Simulation summary

Calculations on a 2D slab of antimony(III) sulfide (using the Sb2Se3 cell parameters) with DFT-PBEsol (remark: doubtful: it relaxed to a cell whose proportions differ from the given one's by over 8%) yield a computed smallest direct gap of 0.831 eV.

With DFT (r2SCAN), we obtain for Sc3TiSn2N2 in P3m1 (-1.6% equibiaxial strain in (0001)) a strain normal to the (0001) plane of 0.777 %.